Simulation summary

- Ac3 Ce1 Cs3 Se8 (R-3m): r2SCAN+rVV10 Vzz(Cs) -9.59 ×10²¹ V/m², Cs quadrupolar asymmetry parameter ηQ 0.18, Cs quadrupolar coupling constant CQ (absolute value) 0.796 MHz, maximum cesium nuclear quadrupole resonance (NQR) frequency 0.170 MHz, Vzz(Ce) 5.90 ×10²¹ V/m², Ce quadrupolar asymmetry parameter ηQ 0.00
- LiUO2(PO4)·4H2O (P4/n): r2SCAN+rVV10 Vzz(Li) 0.066 ×10²¹ V/m², Li quadrupolar asymmetry parameter ηQ 0.00, Li quadrupolar coupling constant CQ (absolute value) 0.064 MHz, maximum lithium nuclear quadrupole resonance (NQR) frequency 0.032 MHz, Vzz(U) 96.5 ×10²¹ V/m², U quadrupolar asymmetry parameter ηQ 0.00
- Ta1 Ti1 V4 (F-43m): r2SCAN meta-GGA Vzz(Ti) 0.00 ×10²¹ V/m², Vzz(Ta) 0.00 ×10²¹ V/m², Vzz(V) 3.04 ×10²¹ V/m², V quadrupolar asymmetry parameter ηQ 0.00, V quadrupolar coupling constant CQ (absolute value) 3.83 MHz, maximum vanadium nuclear quadrupole resonance (NQR) frequency 0.820 MHz
- As1 Mg1 Ni2 (Cmcm): r2SCAN meta-GGA Vzz(Mg) 0.84 ×10²¹ V/m², Mg quadrupolar asymmetry parameter ηQ 0.12, Mg quadrupolar coupling constant CQ (absolute value) 4.03 MHz, maximum magnesium nuclear quadrupole resonance (NQR) frequency 1.21 MHz, Vzz(Ni) -1.90 ×10²¹ V/m², Ni quadrupolar asymmetry parameter ηQ 0.65
- SrGeS2 (Pm): r2SCAN meta-GGA Vzz(Sr) -2.99 ×10²¹ V/m², Sr quadrupolar asymmetry parameter ηQ 0.89, Sr quadrupolar coupling constant CQ (absolute value) 22.0 MHz, maximum strontium nuclear quadrupole resonance (NQR) frequency 3.43 MHz, Vzz(Ge) -15.9 ×10²¹ V/m², Ge quadrupolar asymmetry parameter ηQ 0.09
- Ag1 Bi1 Ca1 F6 (P4_2nm): r2SCAN meta-GGA Vzz(Ag) 6.15 ×10²¹ V/m², Ag quadrupolar asymmetry parameter ηQ 0.87, Vzz(Ca) 1.88 ×10²¹ V/m², Ca quadrupolar asymmetry parameter ηQ 0.87, Ca quadrupolar coupling constant CQ (absolute value) 1.85 MHz, maximum calcium nuclear quadrupole resonance (NQR) frequency 0.365 MHz
- Ga1 Nb1 O5 Pb1 (C2/c): r2SCAN meta-GGA Vzz(Pb) 22.1 ×10²¹ V/m², Pb quadrupolar asymmetry parameter ηQ 0.28, Vzz(Ga) -1.45 ×10²¹ V/m², Ga quadrupolar asymmetry parameter ηQ 0.93, Ga quadrupolar coupling constant CQ (absolute value) 5.99 MHz, maximum gallium nuclear quadrupole resonance (NQR) frequency 3.40 MHz
- Ba3 O8 V2 (R-3m): r2SCAN meta-GGA Vzz(V) -0.87 ×10²¹ V/m², V quadrupolar asymmetry parameter ηQ 0.00, V quadrupolar coupling constant CQ (absolute value) 1.09 MHz, maximum vanadium nuclear quadrupole resonance (NQR) frequency 0.234 MHz
- (NH4)2Co(H2P2O7)2·2H2O (P-1): r2SCAN+U+rVV10 Vzz(N) 0.39 ×10²¹ V/m², N quadrupolar asymmetry parameter ηQ 0.88, N quadrupolar coupling constant CQ (absolute value) 0.191 MHz, maximum nitrogen nuclear quadrupole resonance (NQR) frequency 0.185 MHz, Vzz(Co) -10.1 ×10²¹ V/m², Co quadrupolar asymmetry parameter ηQ 0.55
- Co3 S2 Se2 V1 (Cmm2): r2SCAN meta-GGA Vzz(S) -3.83 ×10²¹ V/m², S quadrupolar asymmetry parameter ηQ 0.41, S quadrupolar coupling constant CQ (absolute value) 6.43 MHz, maximum sulfur nuclear quadrupole resonance (NQR) frequency 3.30 MHz
- C14H10FNOS (P-1): r2SCAN+rVV10 Vzz(O) 17.2 ×10²¹ V/m², O quadrupolar asymmetry parameter ηQ 0.66, O quadrupolar coupling constant CQ (absolute value) 10.6 MHz, maximum oxygen nuclear quadrupole resonance (NQR) frequency 2.98 MHz, Vzz(N) -7.41 ×10²¹ V/m², N quadrupolar asymmetry parameter ηQ 0.12
- Ru2 Ti1 V1 (P4/mmm): r2SCAN meta-GGA Vzz(Ti) 0.01 ×10²¹ V/m², Vzz(V) 0.88 ×10²¹ V/m², V quadrupolar asymmetry parameter ηQ 0.00, V quadrupolar coupling constant CQ (absolute value) 1.11 MHz, maximum vanadium nuclear quadrupole resonance (NQR) frequency 0.238 MHz, Vzz(Ru) 2.01 ×10²¹ V/m²
- Ag4 Gd4 Rb2 S9 (C2/m): r2SCAN meta-GGA Vzz(Rb) -2.15 ×10²¹ V/m², Rb quadrupolar asymmetry parameter ηQ 0.51, Rb quadrupolar coupling constant CQ (absolute value) 6.95 MHz, maximum rubidium nuclear quadrupole resonance (NQR) frequency 3.62 MHz
- CuAl2O4 spinel: r2SCAN meta-GGA Vzz(Cu) 27.7 ×10²¹ V/m², Cu quadrupolar asymmetry parameter ηQ 0.00, Cu quadrupolar coupling constant CQ (absolute value) 148 MHz, maximum copper nuclear quadrupole resonance (NQR) frequency 73.8 MHz, Vzz(Al) 1.22 ×10²¹ V/m², Al quadrupolar asymmetry parameter ηQ 0.92
- YZrAu4 (P4/mmm): r2SCAN meta-GGA Vzz(Y) -0.85 ×10²¹ V/m², Y quadrupolar asymmetry parameter ηQ 0.00, Vzz(Zr) -3.51 ×10²¹ V/m², Zr quadrupolar asymmetry parameter ηQ 0.00, Zr quadrupolar coupling constant CQ (absolute value) 14.9 MHz, maximum zirconium nuclear quadrupole resonance (NQR) frequency 4.48 MHz
- Cr1 Rh2 S4 (P4_122): r2SCAN meta-GGA Vzz(Cr) -0.70 ×10²¹ V/m², Cr quadrupolar asymmetry parameter ηQ 0.38, Cr quadrupolar coupling constant CQ (absolute value) 2.54 MHz, maximum chromium nuclear quadrupole resonance (NQR) frequency 1.30 MHz